{"formula": "cubic gallium arsenide", "case": "Gd incorporated on the Ga sublattice (Gd_Ga), neutral, 1e20 defects/cm³", "xc": "HSE06 (partly with r²SCAN force constants) + T-matrix and Boltzmann transport", "remark": "the same calculation in r2SCAN missed its lab check; from a small supercell, whose images affect the defect strongly", "lattice thermal conductivity at 300 K (with only the defect's mass change) [W/(m K)]": 31.6, "lattice thermal conductivity at 300 K (with only the defect's force-constant change) [W/(m K)]": 22.7}
{"formula": "a Si vacancy near the interface of SiO2 on Si(001) under 1.5% biaxial tension", "case": "7.6 Å into the Si from interface 1, at a site bonded to 4 Si", "xc": "DFT (r2SCAN)", "remark": "one site in one model; the defect moves or rebonds away from this site; the same calculation in HSE06 missed its lab check", "effective correlation energy U (charge -1) [eV]": 0.46, "effective correlation energy U (charge -2) [eV]": 0.71}
{"formula": "underdense amorphous InGaZnO4 of density 5.53 g/cm³", "case": "Zn atom (bonded to 3 O and 1 H; to 4 O without the defect; 1.78 Å from the defect) at an O vacancy holding two H (charge 0; as two H on metals; the missing O was bonded to 2 In, 1 Ga and 1 Zn; nearest metals Ga at 1.7 Å, Zn at 2.1 Å, In at 2.5 Å, In at 2.8 Å and Ga at 2.9 Å)", "xc": "DFT (r2SCAN)", "remark": "such values missed their lab check; a learned potential made the glass; the sign means little, as η is near 1", "quadrupole coupling C_Q of ⁶⁷Zn [MHz]": 24.6, "field-gradient asymmetry η": 0.94}
{"formula": "the reaction AlH(CH3)Cl* → AlH(CH3)* + Cl* on Al-terminated θ-CuAl2(001)", "xc": "RPBE//rev-vdW-DF2", "activation barrier from the adsorbed reactant [eV]": 0.19, "energy of the transition state relative to the gas-phase reactant [eV]": -0.99}
{"formula": "cobalt", "sg": "P63/mmc", "case": "W replacing Co at the 1/3⟨11-20⟩(0001) edge dislocation, Burgers vector 1/3⟨11-20⟩, line along ⟨1-100⟩, glide plane (0001), one defect per 8.7 Å of line", "xc": "RPBE", "distance from W to its nearest atom (at the core) [Å]": 2.53, "Löwdin charge of W (at the core) [e]": -0.11, "Hirshfeld moment of W (at the core) [μB]": 0.61, "distance of its best site from the core's centre [Å]": 5.4, "excess Voronoi volume of its best site in the clean core [%]": 4.3}
{"formula": "NaPd3Si2", "sg": "Imm2", "case": "r2SCAN structure, axes c < a < b", "xc": "PBEsol + Boltzmann transport with a constant mean free path", "remark": "the same calculation in r2SCAN missed its lab check", "ordinary weak-field Hall coefficient at 295 K (negative if electron-like) (field along a) [×10⁻¹⁰ m³/C]": 1.98, "ordinary weak-field Hall coefficient at 295 K (negative if electron-like) (field along b) [×10⁻¹⁰ m³/C]": -9.89, "ordinary weak-field Hall coefficient at 295 K (negative if electron-like) (field along c) [×10⁻¹⁰ m³/C]": -7.01, "ordinary weak-field Hall coefficient at 295 K (negative if electron-like) (averaged over directions) [×10⁻¹⁰ m³/C]": -4.97}
{"formula": "hydrogenated silicon nitride glass (SiN:H, H atomic fraction 20%) represented by Si44N62H26", "case": "reaction Si-H + HBr → Si-Br + H2 of one molecule with one Si-H bond, at one 1.48 Å bond picked as typical, with the attacked Si bonded to 2 H and 2 N, and the leaving H to 1 Si", "xc": "r²SCAN on r²SCAN+rVV10 geometries", "remark": "the same calculation in r2SCAN+rVV10 missed its lab check on reaction energies; the glass is a bond-switching model", "reaction energy (from the free gas and the empty glass, with the by-product removed to the gas, negative if favourable) [eV]": 0.12}
{"formula": "amorphous In-Ga-Zn oxide (In:Ga:Zn = 2:2:1)", "case": "In atom (bonded to 6 O; to 5 O without the defect; 2.54 Å from the defect) at interstitial H (charge +1; as a hydroxyl; nearest metals In at 2.5 Å, In at 2.7 Å, In at 2.7 Å, In at 2.7 Å and Zn at 2.7 Å)", "xc": "DFT (r2SCAN)", "remark": "such values missed their lab check, which had only other elements; a learned potential made the glass; includes a lasting rearrangement of the glass", "quadrupole coupling C_Q of ¹¹⁵In [MHz]": 300, "field-gradient asymmetry η": 0.46}
{"formula": "SiF2CH3(ads) on Si-terminated TiSi2(111), C54 phase", "xc": "RPBE//rev-vdW-DF2", "remark": "the same calculation in rev-vdW-DF2 missed its lab check", "formation energy (against CH4(g), SiH4(g), HF(g) and H2(g)) [eV]": -1.84}
{"formula": "tungsten trioxide", "sg": "P21/c", "case": "As incorporated on the W sublattice (As_W)", "xc": "DD-RSH-CAM", "remark": "this charge state isn't settled", "distance from the As atom to its nearest neighbour, O (charge -1) [Å]": 1.69, "displacement of the As atom from the lattice site (charge -1) [Å]": 0.03, "distance from the As atom to its nearest neighbour, O (charge -2) [Å]": 1.68, "displacement of the As atom from the lattice site (charge -2) [Å]": 0.05}
{"formula": "substrate-free ZrO2 film 5 cation layers thick, cut parallel to the (110) plane of the cubic Fm-3m crystal", "case": "bare, held to its symmetry", "xc": "HSE06 on r²SCAN+rVV10 geometries", "remark": "not checked against measurements; keeps its phase only while its symmetry is held; the k-mesh can miss a band edge", "ionisation energy (mean of both faces) [eV]": 5.62, "electron affinity (mean of both faces) [eV]": 1.40, "calculated band gap (counting any surface states) [eV]": 4.2}
{"formula": "B3 aluminum phosphide", "case": "W incorporated on the Al sublattice (W_Al)", "xc": "DFT (r2SCAN)", "remark": "this charge state isn't settled", "Bader charge of the W atom (defect charge 0) [e]": 1.04, "Bader charge of the W atom (defect charge -1) [e]": 0.88}
{"formula": "Al(CH3)2Cl adsorbed on Al-terminated Al3Ta(110)", "xc": "optB88-vdW//rev-vdW-DF2", "remark": "the same calculation in rev-vdW-DF2 missed its lab check on binding energies", "harmonic free energy of adsorption at 10 Pa (200 °C) [eV]": -0.09, "harmonic free energy of adsorption at 10 Pa (300 °C) [eV]": 0.19, "harmonic free energy of adsorption at 10 Pa (400 °C) [eV]": 0.47}
{"formula": "the gas-phase dissociative electron attachment e⁻ + Ga(acac) → Ga + acac⁻", "case": "acac: acetylacetonato", "xc": "B2GP-PLYP-D3(BJ)//ωB97X-D3(BJ)", "remark": "not checked against measurements", "thermochemical threshold energy at 0 K [eV]": 1.67}
{"formula": "H-loss channel forming SbH(SH)⁻ in DEA to gaseous SbH2(SH)", "xc": "CCSD(T)//ωB97X-D3(BJ)", "remark": "not checked against measurements", "thermochemical threshold energy at 0 K [eV]": 1.13}
{"formula": "layered hexagonal (held flat) ZnO with Mg on 41.7% of the cation sites", "case": "stress-free, one quasi-random Zn28Mg20O48 cell", "xc": "HSE06 on r²SCAN+rVV10 geometries", "remark": "this method missed its lab check", "calculated band gap (counting any defect levels) [eV]": 3.3}
{"formula": "α-quartz SiO2(0001) with a geminal silanol density of 9.7 nm⁻²", "case": "C atom (bonded to 3 H and Al; one of 2 alike) of intact adsorbed AlMe2Cl, coverage 0.70 per nm²", "xc": "r²SCAN+rVV10", "shortest bond length C-H [Å]": 1.09, "longest bond length C-H [Å]": 1.10, "bond length C-Al [Å]": 1.95, "height above the adsorbate-free surface's top heavy atom [Å]": 2.7}
{"formula": "wurtzite gallium nitride", "case": "Ru incorporated on the Ga sublattice (Ru_Ga), net spin 0 μB at charge +1 and 1 μB at charge 0", "xc": "HISS", "remark": "such values missed their lab check", "emission width at 0 K (electron capture at charge +1) [eV]": 0.48, "emission width at 0 K (hole capture at charge 0) [eV]": 0.47}
{"formula": "amorphous Ga-Zn oxide (Ga:Zn = 1:2)", "case": "O atom (bonded to 1 Ga and 3 Zn; 3.72 Å from the defect) at interstitial H (charge +1; as a hydroxyl; nearest metals Zn at 2.5 Å, Zn at 2.5 Å, Zn at 2.7 Å, Zn at 2.9 Å and Zn at 3.2 Å)", "xc": "HSE06 on r²SCAN geometries", "remark": "such values missed their lab check; a learned potential made the glass; includes a lasting rearrangement of the glass", "quadrupole coupling C_Q of ¹⁷O [MHz]": 3.37}
{"formula": "amorphous oxide with a metal composition of In:Ga:Zn = 5:1:3", "case": "O atom (neighbours Zn at 1.88 Å (which has 4 O), Ga at 1.90 Å (4 O), Zn at 1.96 Å (4 O), Zn at 2.04 Å (4 O)), defect-free, quenched sample 2", "xc": "DFT (r2SCAN)", "remark": "not checked against measurements; a learned potential made the glass", "initial-state O 1s binding-energy shift (relative to its element's mean in the defect-free film) [eV]": 0.57}
{"formula": "gaseous ethyldimethylamine (NEtMe2)", "case": "C atom (bonded to 3 H and C), isolated molecule", "xc": "r²SCAN ΔSCF on r²SCAN+rVV10 geometries", "core-level C 1s binding energy (from the vacuum level, calibrated to one measured line) [eV]": 290.50, "core-level C 1s binding-energy shift (relative to C bonded to 4 H in gaseous CH4) [eV]": -0.34, "initial-state part of the C 1s shift (relative to C bonded to 4 H in gaseous CH4) [eV]": 0.22, "final-state (screening) part of the C 1s shift (relative to C bonded to 4 H in gaseous CH4) [eV]": -0.56}
{"formula": "O_B next to an adsorbed H atom in freestanding single-layer h-BN", "xc": "r²SCAN+rVV10 with spin–orbit coupling", "remark": "the same atoms are lower as another defect; such values missed their lab check", "transition level above valence band (+1/0) [eV]": -0.52, "transition level relative to the vacuum level (+1/0) [eV]": -6.56, "transition level above valence band (0/-1) [eV]": 3.47, "transition level relative to the vacuum level (0/-1) [eV]": -2.57}
{"formula": "Ge-substituted GaN (P63mc, N-site dopant fraction 6.25%, dopant concentration 2.7×10²¹ cm⁻³)", "case": "periodic array of neutral dopants, at the undoped r2SCAN lattice, no spin-orbit coupling", "xc": "LAK on r²SCAN geometries", "remark": "not checked against measurements; the valence band edge is ill-defined", "calculated mean energy of the second-lowest majority-spin impurity band in the gap (above the valence band edge) [eV]": 0.91, "calculated bottom of the second-lowest majority-spin impurity band in the gap (above the valence band edge) [eV]": 0.62, "calculated top of the second-lowest majority-spin impurity band in the gap (above the valence band edge) [eV]": 1.93, "filling of the second-lowest majority-spin impurity band in the gap [%]": 97, "share on Ge of the second-lowest majority-spin impurity band in the gap [%]": 31, "share on Ge's neighbors of the second-lowest majority-spin impurity band in the gap [%]": 26}
{"formula": "Al at the (10-13)[1-210] symmetric tilt grain boundary in hcp Ru", "case": "substituting on the most compressed Ru site, one solute atom per 0.67 nm²", "xc": "DFT (r2SCAN)", "remark": "this method missed its lab check", "segregation energy from a substitutional site in bulk Ru (negative if bound) [eV]": -0.32}